First-principles data

Formula  Symmetry  System  Theory  Bond length N-O (at the defect) [Å]
HfZrO4  Pc  N on O's site next to Sc on Hf's site, polar orthorhombic phase, Hf and Zr in alternate (001) planes, charge 0, at a 3-fold site of O, C1 symmetry  RPBE at r2SCAN's lattice  1.528